DFT results

Within DFT-HSE06, KBTiO4 in I-4 is found to have a theoretical direct band gap of 5.904 eV.
WTaS2Se2 in P-6m2 was studied in r2SCAN+D3(BJ), where its average volume per atom equals 20.0 A^3/atom.